Computed values

Compound & Space group & System & Theory & Theoretical bandgap [eV] & lab value \\
\hline
monoclinic HfS$_{3}$ & P2$_{1}$/m & +3% [100] uniaxial strain, lateral dimensions fixed & r2SCAN+D3(BJ) & 1.45 & unstrained HfS3 (ZrSe3 type, P21/m): optical gap = 1.95 eV (diffuse reflectance spectroscopy) \\
tetragonal SrIrRhB$_{2}$ & I$\bar{4}$m2 & - & HSE & 0.00 & - \\
trigonal Hg$_{3}$SSe$_{2}$ & P3m1 & - & M06-2X & 2.40 & - \\
cubic TiIrBi & F$\bar{4}$3m & - & HSE & 1.30 & - \\